Computed values

Within RPBE//rev-vdW-DF2, surface decomposition of MoOCl$_{2}$* to MoOCl* + Cl* on the Si termination of Mo$_{3}$Si(110) (remark: the saddle is mainly another motion than the bond's breaking) is found to have an activation barrier relative to the adsorbed reactant of 0.21 eV. the reaction C2H6* → 2 CH3* on Si-terminated C49-TiSi2(021) (axes a < c < b) was studied in rev-vdW-DF2 (remark: this method missed its lab check), where its activation barrier relative to the adsorbed reactant equals 2.22 eV and its energy of the activated complex relative to the reactant in the gas phase equals 2.02 eV. the reaction Sc(acac)3* → Sc(acac)2* + acac* on Al/Sc-terminated Al3Sc(111) (acac: acetylacetonate) was studied in r²SCAN+rVV10//rev-vdW-DF2 (remark: the same calculation in rev-vdW-DF2 missed its lab check; DFT didn't follow the whole path), where its activation barrier relative to the adsorbed reactant equals 0.72 eV and its energy of the activated complex relative to the reactant in the gas phase equals -2.38 eV. Within optB88-vdW//rev-vdW-DF2, the reaction Zn(hfac)* → Zn* + hfac* on Ir(111) (hfac: hexafluoroacetylacetonate) (remark: the same calculation in rev-vdW-DF2 missed its lab check) is found to have an activation barrier relative to the adsorbed reactant of 0.52 eV. Within optB88-vdW//rev-vdW-DF2, the reaction Hhfac* → hfac* + H* on Al-terminated θ-CuAl2(001) (Hhfac: hexafluoroacetylacetone (enol), hfac: hexafluoroacetylacetonate) (remark: the same calculation in rev-vdW-DF2 missed its lab check) is found to have an activation barrier relative to the adsorbed reactant of 0.82 eV and an energy of the activated complex relative to the reactant in the gas phase of -2.46 eV. Within r²SCAN+rVV10//rev-vdW-DF2, the reaction AlH(CH3)2* → Al(CH3)2* + H* on Al/Ni-terminated NiAl(110) precovered with 8.5 CO per nm² (0.94 nm² cell) (remark: the same calculation in rev-vdW-DF2 missed its lab check on clean surfaces' barriers) is found to have an activation barrier relative to the adsorbed reactant of 0.22 eV. Within optB88-vdW//rev-vdW-DF2, the reaction Ru(EtCp)(dmpd)* → Ru(cyclo[C(CHCH3)CHCHCHCH])(dmpd)* + H* on Ru(0001) precovered with 7.5 O per nm² (1.59 nm² cell, dmpd: 2,4-dimethylpentadienyl) (remark: the same calculation in rev-vdW-DF2 missed its lab check on clean surfaces' barriers; the barrier may be too high, as the path starts above the reactants' lowest state) is found to have an activation barrier relative to the adsorbed reactant of 0.99 eV and a TS energy shift, covered minus clean surface, gas-referenced of 0.35 eV. the reaction C2H6* → 2 CH3* on Ru/Si-terminated CsCl-type RuSi(110) was studied in rev-vdW-DF2 (remark: this method missed its lab check), where its activation barrier relative to the adsorbed reactant equals 2.54 eV and its energy of the activated complex relative to the reactant in the gas phase equals 2.30 eV. Within optB88-vdW//rev-vdW-DF2, the surface reaction SiH$_{3}$N(CH$_{3}$)$_{2}$_ads → N(CH$_{3}$)$_{2}$_ads + SiH$_{3}$_ads on tetragonal MoSi$_{2}$(112), Si termination (remark: the same calculation in rev-vdW-DF2 missed its lab check) is found to have an activation barrier relative to the adsorbed reactant of 0.47 eV and an energy of the activated complex relative to the reactant in the gas phase of -0.83 eV. Within optB88-vdW//rev-vdW-DF2, the dissociation of adsorbed WCl into adsorbed W and Cl on W(110) (remark: the same calculation in rev-vdW-DF2 missed its lab check) is found to have an activation barrier relative to the adsorbed reactant of 0.49 eV. Within rev-vdW-DF2, the decomposition of chemisorbed or physisorbed TiCl$_{4}$ to surface-bound TiCl$_{3}$ and Cl on N/Ti-terminated TiN(100) (remark: this method missed its lab check) is found to have an activation barrier relative to the adsorbed reactant of 1.23 eV and an energy of the activated complex relative to the reactant in the gas phase of -2.61 eV. Within RPBE//rev-vdW-DF2, the reaction MoO(PhEt)* → Mo(PhEt)* + O* on Mo(111) (PhEt: ethylbenzene) is found to have an activation barrier relative to the adsorbed reactant of 0.57 eV. Within optB88-vdW//rev-vdW-DF2, the reaction SiH3OC(CH3)(CHC(CH3)(O))* → SiH2OC(CH3)(CHC(CH3)(O))* + H* on Ni/Si-terminated NiSi(111) (remark: the same calculation in rev-vdW-DF2 missed its lab check; a lower, chelated state may have been missed; the barrier may be too low, as DFT didn't follow the whole path) is found to have an activation barrier relative to the adsorbed reactant of 0.31 eV. CHCC* dissociation into CH* and C2* on Co(0001) was studied in RPBE//rev-vdW-DF2, where its activation barrier relative to the adsorbed reactant equals 1.09 eV. Within r²SCAN+rVV10//rev-vdW-DF2, dissociation of adsorbed HCl into Cl* and H* on Rh(111) at a Cl precoverage of 4.0 nm⁻² (1.01 nm² surface supercell) (remark: the same calculation in rev-vdW-DF2 missed its lab check on clean surfaces' barriers; an adsorbed state may be short-lived; the saddle is mainly another motion than the bond's breaking; the slab's lower magnetic state isn't used) is found to have an activation barrier relative to the adsorbed reactant of 0.03 eV. Within rev-vdW-DF2, the reaction SiH2Cl2* → SiHCl2* + H* on Si/Ti-terminated Ti5Si3(0001) (remark: this method missed its lab check; the program warned about an electronic state; the saddle has no imaginary mode on a rigid slab; it probably has a faster way to split) is found to have an activation barrier relative to the adsorbed reactant of 0.40 eV.